When Al2 As4 Be1 Sn1 (I-4) (temperature: 1200) is calculated with PET-MAD, by classical dynamics at 300 K, the coefficient of linear thermal expansion (CLTE) at 300 K from MD simulations using a universal machine-learning potential is 7.1 10⁻⁶/K. When Ba2Sc2O5 (P4/mmm) (temperature: 1200) is calculated with PET-MAD, by classical dynamics at 300 K, the coefficient of linear thermal expansion (CLTE) at 300 K from MD simulations using a universal machine-learning potential is 13.0 10⁻⁶/K.